Within r2SCAN on HSE06 geometries, chlorine on the carbon site in 4H-SiC (4H polytype, charge 0, spin 1/2, on the hexagonal site of C, about Cs symmetry, nucleus: C with 4 Si at 1.88 to 1.89 Å, 4.38 Å from the atom with the most spin, mean of 2 alike) (remark: in a test radical the isotropic part was over 25% off the all-electron value) is found to have a ¹³C Fermi contact term a of 20.8 MHz and a dipolar ¹³C hyperfine coupling constant T (A∥ = a_iso + 2T) of 1.55 MHz. Within r2SCAN on HSE06 geometries, the carbon-carbon pair (C_i–C_i) in C (Fd-3m) (charge -1, spin 1/2, about C1 symmetry, nucleus: C with 4 C at 1.55 to 1.56 Å, 4.39 Å from the atom with the most spin) (remark: in a test radical the isotropic part was over 25% off the all-electron value) is found to have a ¹³C Fermi contact term a of 31.8 MHz and a dipolar ¹³C hyperfine coupling constant T (A∥ = a_iso + 2T) of 1.68 MHz. C on Si's site next to interstitial Co in diamond cubic Si (Fd-3m) (charge 0, spin 1/2, about C2v symmetry, nucleus: C with 4 Si at 1.97 to 1.99 Å, part of the defect, 3.12 Å from the atom with the most spin) was studied in PBEsol on HSE06 geometries, where its ¹³C Fermi contact term a equals -19.8 MHz, its dipolar ¹³C hyperfine coupling constant T (A∥ = a_iso + 2T) equals 0.07 MHz and its spin-up minus spin-down electron count in the atom's Voronoi cell equals -0.009 electrons.